Within GGA-PBEsol, a nanosheet of Mo3SeS2Te3 (remark: doubtful: the cell and its end members may not have kept one structure) is found to have an energy of mixing from MoSeTe and MoSTe as such sheets of -3.196 meV/atom.
Within HSE, a nanosheet of Mo4Se3STe4 (remark: doubtful: it includes the strain energy of another functional's geometry) is found to have an energy of mixing from MoSeTe and MoSTe as such sheets of -1.938 meV/atom.
A nanosheet of Mo2SeSTe2 was studied in r2SCAN+rVV10 (remark: doubtful: the cell and its end members may not have kept one structure), where its energy of mixing from MoSeTe and MoSTe as such sheets equals -2.741 meV/atom.